Calculated properties

According to r2SCAN meta-GGA, PaVO$_{5}$ (space group No. 15) has an average partial charge on protactinium by Bader partitioning of 3.08 e, an average partial charge on vanadium by Bader partitioning of 2.30 e and an average partial charge on oxygen by Bader partitioning of -1.08 e.

At the r2SCAN meta-GGA level, Pd$_{5}$AlGe (space group No. 123) shows an average partial charge on palladium by Bader partitioning of -0.45 e, an average partial charge on aluminum by Bader partitioning of 1.74 e and an average partial charge on germanium by Bader partitioning of 0.50 e.

According to r2SCAN meta-GGA, SrBiSbO$_{6}$ (space group No. 163) has an average partial charge on strontium by Bader partitioning of 1.72 e, an average partial charge on bismuth by Bader partitioning of 2.61 e, an average partial charge on antimony by Bader partitioning of 3.03 e and an average partial charge on oxygen by Bader partitioning of -1.22 e.

According to r2SCAN+rVV10, RbAgPuS$_{3}$ (space group No. 63) has an average partial charge on rubidium by Bader partitioning of 0.83 e, an average partial charge on silver by Bader partitioning of 0.29 e, an average partial charge on plutonium by Bader partitioning of 1.92 e and an average partial charge on sulfur by Bader partitioning of -1.01 e.

At the r2SCAN meta-GGA level, CaNi$_{6}$Sn$_{6}$ (space group No. 71) shows an average partial charge on calcium by Bader partitioning of 1.28 e, an average partial charge on nickel by Bader partitioning of -0.31 e and an average partial charge on tin by Bader partitioning of 0.10 e.

According to r2SCAN meta-GGA, Er2RhSi3 (space group P63/mmc) has an average partial charge on erbium by Bader partitioning of 1.64 e, an average partial charge on rhodium by Bader partitioning of -1.49 e and an average partial charge on silicon by Bader partitioning of -0.60 e.

According to r2SCAN+rVV10, Cs$_{3}$NbSe$_{4}$ (space group No. 62) has an average partial charge on cesium by Bader partitioning of 0.80 e, an average partial charge on niobium by Bader partitioning of 1.70 e and an average partial charge on selenium by Bader partitioning of -1.02 e.

At the r2SCAN meta-GGA level, Sr$_{2}$Ir$_{3}$InSn$_{4}$ (space group No. 115) shows an average partial charge on strontium by Bader partitioning of 1.42 e, an average partial charge on iridium by Bader partitioning of -1.39 e, an average partial charge on indium by Bader partitioning of 0.20 e and an average partial charge on tin by Bader partitioning of 0.28 e.